First-principles data

GGA-PBE run on Sr2FeOsO6 (space group #225), -1.5% isotropic strain within the (111) plane (remark: doubtful) finished: lattice strain Δd/d_0 of the (111) planes = 1.357 %
GGA-PBE run on Mn3CuZn4 (space group Im-3m), -1% biaxial strain in the (111) plane (remark: doubtful) finished: lattice strain Δd/d_0 of the (111) planes = 0.258 %
GGA-PBEsol run on TaCo2 (space group Fd-3m), +0.5% biaxial strain in the (111) plane (remark: doubtful) finished: lattice strain Δd/d_0 of the (111) planes = -0.325 %
GGA-PBE run on zinc-blende ZnS, +2% isotropic strain within the (111) plane (remark: doubtful) finished: lattice strain Δd/d_0 of the (111) planes = -1.149 %